DFT results

LaRuSn3 (Pm-3n), La and Sn on each other's sites, charge: 0 / r2SCAN / energy required to interchange two atoms on nearby lattice sites 1.23 eV
ScNiGe (#62), pair of Ge_Ni and Ni_Ge antisite defects, charge: 0 / r2SCAN / energy required to interchange two atoms on nearby lattice sites 2.14 eV